{"formula": "NbW3Be8", "sg": "P3m1", "xc": "r2SCAN meta-GGA", "electric field gradient (EFG) Vzz at niobium nuclei [×10²¹ V/m²]": -1.33, "EFG asymmetry parameter η at the Nb site": 0.00, "magnitude of CQ(Nb) [MHz]": 10.3, "highest ν_NQR(Nb) [MHz]": 1.71}
{"formula": "SrZn3Sn2", "sg": "C2/m", "xc": "r2SCAN meta-GGA", "electric field gradient (EFG) Vzz at strontium nuclei [×10²¹ V/m²]": 1.24, "EFG asymmetry parameter η at the Sr site": 0.12, "magnitude of CQ(Sr) [MHz]": 9.17, "highest ν_NQR(Sr) [MHz]": 1.53}